When a Ge monovacancy near the interface between GeO2 and Ge(001) (Δz = 3.5 Å into Ge from interface 1, site with coordination 4 (all Ge)) is calculated with HSE06 hybrid DFT (remark: one site in one model; one charge is only metastable; a nearby site is lower; a lower state of another sort isn't counted; not converged with the cell's size; this method missed its lab check), the transition level above valence band of amorphous GeO2 (0/-1) is 3.48 eV and the transition level below conduction band of amorphous GeO2 (0/-1) is 1.71 eV.